DFT results

Formula & Case & Method & Remark & pre-reaction adsorption energy (negative = favorable) [eV] & Reaction energy from separated reactants to product [eV] \\
\hline
Si(100)-(2×1), with one F on each dimer atom & etch step F2(g) → F (on a further Si and a further Si) + F (on a further Si), with the surface's Si-Si parted (the first reaction of F2 near the C-Si back bond of (*Si)CF3; once the site has reacted with 2 F2; C in place of the reacting Si atom), 1.18 nm² cell & r2SCAN+rVV10 & not checked against measurements & -0.17 & -5.71 \\